rock salt lead(II) telluride (space group No. 225) by GW (G₀W₀@PBE) => calculated electronic band gap 1.10 eV [measured: band gap 0.29 eV (bulk)]
cubic SbNa3 (space group Fm-3m) by GW (G₀W₀@PBE) => calculated electronic band gap 1.12 eV [measured: SbNa3 (hexagonal, P63/mmc): band gap 1.1 eV (n-type photocathode)]
Mg2ZrGeO6 (space group No. 146) by GW (G₀W₀@PBEsol) => calculated electronic band gap 5.77 eV
tungsten telluride, isolated sheet, uniaxial Δa/a0 = +3%, with a the shortest lattice vector by HSE06@PBE => calculated electronic band gap 1.47 eV